First-principles data

r2SCAN meta-GGA run on Ta8Au(110) [I4/mmm, tetragonal], 13.6 Å film finished: surface energy = 3.00 J/m²